Calculated properties

non-crystalline Ga-Zn oxide of metal composition Ga:Zn = 1:2, Ga atom (bonded to 4 O; 3.57 Å from the defect) at interstitial H (charge -1; as H on metal; nearest metals Zn at 1.6 Å, Zn at 1.7 Å, Zn at 2.9 Å, Ga at 3.0 Å and Zn at 3.2 Å); r2SCAN (remark: such values missed their lab check; a learned potential made the glass; usually not the lowest form at this charge; the sign means little, as η is near 1); ⁷¹Ga NMR quadrupolar coupling parameter C_Q: 20.7 MHz; ηQ: 0.96
AuIn2 (Fm-3m, #225); r2SCAN + SOC + Boltzmann transport (remark: the same calculation in r2SCAN missed its lab check); ρph(295 K): 8.55 μΩ·cm; ρph(373 K): 10.9 μΩ·cm; ρph(673 K): 19.7 μΩ·cm
wurtzite GaN (P63mc), Zr on Ga's site; r2SCAN with HSE06 band edges (remark: a further charge may be stable; this method missed its lab check); maximum stable charge state, q_max: 1 e; minimum stable charge state: 0.00 e
aqueous Ge-O scission with F⁻ as the etching species (GeF3-OGe(OH)3 cluster for GeO2), 3 further explicit waters, etchant at 1 mol/L, associative path; PBE0-D3(BJ)/SMD//B3LYP-D4 (remark: this method missed its lab check); Gibbs free energy of activation ΔG‡ at 25 °C for the greatest climb from the reactants or any previously reached minimum: 32.7 kJ mol⁻¹; log₁₀(k_TST/s⁻¹) per bond (25 °C, [etchant] = 1 M): 7.1
TiN(111), with a full layer of O in the places of the next N, and H on one O in three, full inhibitor layer of butylphosphonic acid (bound by BuPO3H2 → BuPO3H2*), 1.62 nm² cell, 4.9 molecules per nm²; transition-state theory on rev-vdW-DF2//r2SCAN+rVV10 (remark: r2SCAN+rVV10 missed its lab check on layers' densities and losses); log10 of the first-order rate constant for molecular desorption in s⁻¹ at 150 °C: 3.6; log10 of the first-order rate constant for molecular desorption in s⁻¹ at 250 °C: 6.7; log10 of the first-order rate constant for molecular desorption in s⁻¹ at 350 °C: 8.8; log10 of the first-order rate constant for molecular desorption in s⁻¹ at 450 °C: 10.3
non-crystalline In-Ga oxide of metal composition In:Ga = 1:2, O atom (bonded to 2 In and 2 Ga; 2.55 Å from the defect) at an O vacancy holding one H (charge -1; as H on metal; the missing O was bonded to 2 In and 1 Ga; nearest metals Ga at 1.5 Å, In at 2.0 Å, In at 2.4 Å, Ga at 3.0 Å and Ga at 3.4 Å); r2SCAN (remark: not checked against measurements; a learned potential made the glass; metals trap two of the electrons, and in HSE06 such forms are almost never as stable as charge +1; without the cell's charged background, about 0.2 eV higher per unit of positive charge; with the core hole its sign may differ); O 1s binding energy shift in the initial-state approximation, relative to the O mean in the pristine film: 0.01 eV; ΔEB(O 1s, initial state) with respect to the same site in the defect-free cell: -0.24 eV
Cl on O's site in amorphous In-Ga-Zn oxide (In:Ga:Zn = 2:2:1), mean over sites, Fermi level at the conduction band minimum, against ½Cl2 and ½O2; r2SCAN (remark: a learned potential made the glass; not checked against measurements); formation energy in charge state +1: 1.71 eV
a shorted capacitor of polar (Pca21) Hf0.5Zr0.5O2 (001) between Au(111) electrodes, 8 cation planes thick, ordered alloy, fcc Au strained to fit the film, abrupt single-domain model, polarization counted from cubic fluorite; LDA on r2SCAN+rVV10 geometries (remark: the same calculation in HSE06 missed its lab check; an electrode reconstructed); conduction-band offset from the electrode Fermi level (P away from the interface): 2.55 eV; EC − EF at the interface that the polarisation points towards: 2.48 eV; Schottky barrier for holes ΦBp (P away from the contact): 1.51 eV; p-type SBH (polarization into the interface): 1.57 eV
wurtzite MgO with 6 Be for Mg in 16 formula units, lowest arrangement found, stress-free; LDA (remark: not checked against measurements; the rock-salt cell is probably only metastable; the rock-salt cell is far from its ideal form; the wurtzite cell's phonons weren't tested); energy relative to the rock-salt phase: -75.8 meV per formula unit
SiF3I* on NiSi(010) (Ni/Si termination, cell with b < a < c); rev-vdW-DF2 (remark: this method missed its lab check on binding energies); adsorption free energy in the harmonic approximation at 200 °C and 10 Pa: 0.81 eV; adsorption free energy in the harmonic approximation at 300 °C and 10 Pa: 1.05 eV; adsorption free energy in the harmonic approximation at 400 °C and 10 Pa: 1.29 eV
clean α-Al2O3(0001) surface, surface Al atom (bonded to 3 O, and to Cl of the adsorbate; 0.5 Å above the adsorbate-free surface's top heavy atom) beside reacted SiMeCl3 (split into CH3Cl2Si (on Al and O) and Cl (on Al)), coverage 0.73 per nm²; HSE06 ΔSCF on r2SCAN+rVV10 geometries (remark: its lab check passed, but had no case like this; other products may be lower); Al 2p3/2 binding energy shift relative to the substrate peak: -0.76 eV
rearranged form of amorphous SiO2 with F, one impact of a neutral 25 eV Ar atom, incident along the normal, on a line that passes 0.56 Å from F 1.4 Å below the top and 0.92 Å from Si 2.3 Å below the top, slab at 0 K, depths below the host's highest atom, negative above it; r2SCAN molecular dynamics (remark: the total energy wasn't well conserved; one trajectory, not a mean; a learned potential made the glass); potential energy gain after 67.3 fs: 15.24 eV; potential energy gain after 164.5 fs: 12.35 eV; potential energy gain after 271 fs: 9.61 eV; potential energy gain after 379.7 fs: 9.33 eV; potential energy gain after 487.6 fs: 7.76 eV; potential energy gain after 529.6 fs: 7.13 eV
an O vacancy with added N near the interface of amorphous Al2O3 on amorphous InGaZnO4, 2.4 Å into the amorphous InGaZnO4 from interface 1; HSE06 (remark: one site in one model; this method missed its lab check); Fermi-contact term A_iso for N-14, atom of highest spin density, q = +2: 39.2 MHz
HfN (Fm-3m), Pt migration by the vacancy mechanism, on N's site, paired with a vacancy of N; optB86b-vdW on r2SCAN geometries (remark: the same calculation in r2SCAN missed its lab check); diffusion activation energy at constant vacancy concentration: 3.32 eV
aqueous cleavage of the Si-O bond of Si(OSi(OH)3)2F-OSi(OH)3 (a cluster model of SiO2) by H3PO4, 3 further explicit waters, etchant at 1 mol/L, associative path; ωB97M-V/C-PCM//B3LYP-D4 (remark: this method missed its lab check); Gibbs energy change ΔG for forming the prereaction complex from the separated reactants at 25 °C: -1.0 kJ mol⁻¹; G_rel of the 1st TS (forming Si–O bond, 25 °C, zero at separated reactants): 47.5 kJ mol⁻¹; free energy of the adduct intermediate relative to the isolated reactants at 25 °C: 45.9 kJ mol⁻¹; free energy of the second transition state (Si–O bond breaking and hydrogen transfer) with respect to the isolated reactants at 25 °C: 81.5 kJ mol⁻¹; ΔG of the product complex vs. separated reactants (25 °C): 26.9 kJ mol⁻¹
zircon-type HfSiO4, fluorine incorporated on the oxygen sublattice, charge 0, spin 1/2, about Cs symmetry, nucleus: Si with 4 O at 1.64 to 1.66 Å and 1 Si at 2.66 Å, 2.66 Å from the atom with the most spin; HSE06 (remark: this charge is never the stable one; the isotropic part lacks core polarization); Si-29 contact hyperfine constant: 0.15 MHz; b(²⁹Si) (A∥ = a + 2b): -7.31 MHz